{"compound": "RbNiWCl6", "space_group": "#156", "method": "r2SCAN+U+rVV10", "ΔEf [eV atom⁻¹]": -1.30}
{"compound": "YFeGe2", "space_group": "#63", "method": "r2SCAN meta-GGA", "density [g/cm³]": 6.59, "energy above the convex hull of competing phases [meV per atom]": 75, "crystal binding energy relative to isolated atoms [eV atom⁻¹]": 4.62, "Fermi-level density of states [per eV per atom]": 0.37}
{"compound": "Zr2NS", "space_group": "#164", "method": "r2SCAN+rVV10", "V/N [A^3/atom]": 14.8}
{"compound": "TiFeH6", "space_group": "#216", "method": "PBEsol, harmonic", "PBEsol frequency of the lowest zone-center optical mode (imaginary given as negative) [cm⁻¹]": 261, "GGA-PBEsol frequency of the top Gamma-point phonon excluding the LO shift [cm⁻¹]": 1906, "min ωph(q) over cell-doubling q (PBEsol, < 0 if imaginary) [cm⁻¹]": 130, "PBEsol minimum phonon frequency ω_min (negative if imaginary, otherwise set to 0) [cm⁻¹]": 0, "highest phonon frequency calculated with PBEsol [cm⁻¹]": 1937, "centroid of the PBEsol phonon density of states [cm⁻¹]": 882}
{"compound": "N2H2O7Br2", "space_group": "C2", "system": "no spin", "method": "r2SCAN+D4", "density [g/cm³]": 2.29}
{"compound": "Ba2La7Sb11", "space_group": "#139", "method": "the learned potential PET-MAD, at its own relaxed structure and not DFT's", "MLIP equilibrium volume V0 [A^3/atom]": 34.95, "formation energy after relaxation with a machine-learned potential only [eV atom⁻¹]": -1.204, "energy relative to competing phases after MLIP-only relaxation [meV per atom]": 123}
{"compound": "rubidium fluoride (RbF)", "space_group": "#160", "method": "r2SCAN+rVV10", "calculated energy gap [eV]": 6.29, "experiment": "RbF (phase not stated): band gap 10.3 eV (single crystal, direct)"}
{"compound": "NdPd2Ag5", "space_group": "#139", "method": "DFT (PBEsol)", "V/N [A^3/atom]": 17.5}
{"compound": "CsNbN2", "space_group": "#227", "method": "r2SCAN meta-GGA", "modulus of elasticity in shear [GPa]": 34, "Young's modulus of elasticity [GPa]": 91}
{"compound": "U5SiSb3", "space_group": "#193", "method": "DFT (PBE)", "V/N [A^3/atom]": 24.4}
{"compound": "Cs3TlPb4", "space_group": "Cmcm", "method": "r2SCAN meta-GGA", "ΔEf [eV atom⁻¹]": -0.32}
{"compound": "RbAuSe", "space_group": "#63", "method": "r2SCAN+rVV10", "calculated Eg (direct) [eV]": 2.41}
{"compound": "rutile chromium(IV) oxide", "system": "bands: r2scan", "method": "constrained RPA (on r2SCAN's bands without spin)", "U_cRPA (frontier d bands) [eV]": 3.4, "on-site exchange interaction J of the frontier d bands in the constrained random-phase approximation [eV]": 0.44, "frontier d-band interaction-to-bandwidth ratio U/W (cRPA)": 0.57, "ratio of the intersite electron-transfer energy cost to the hopping-induced orbital broadening": 1.01}
{"compound": "TaCo2Ir", "space_group": "#123", "method": "r2SCAN meta-GGA", "net magnetic moment μ [μB/atom]": 0.40}
{"compound": "Ti6RhZn", "space_group": "#200", "method": "DFT (PBE)", "net magnetic moment μ [μB/atom]": 0.00}
{"compound": "Mn2GeS4", "space_group": "Pnma", "method": "HSE06 hybrid DFT", "calculated Eg (direct) [eV]": 2.15}